Computed values

formula  space group  functional  result
Nb2PdSe4  C2/m  DFT (PBEsol)  ρ_calc 7.521 g/cm³; mean NN distance 2.578 Å; length of lattice vector a 13.46 Å; lattice constant b 3.474 Å; length of lattice vector c 6.375 Å; conventional unit cell angle β 115.7 degrees
Cs2RuI6  Fm-3m  SCAN+rVV10  density of states N(E) averaged over approximately E_F ± 0.2 eV 0.709 states/eV per atom; spin polarization ratio near the Fermi energy -99.70 %; largest atomic spin magnetic moment 1.458 Bohr magnetons